First-principles data

* WCl<sub>4</sub>* on W(110): rev-vdW-DF2 shortest bond from adsorbate W to surface W 2.59 Å, shortest bond from adsorbate Cl to surface W 2.55 Å, longest W-Cl bond length within the adsorbate 2.59 Å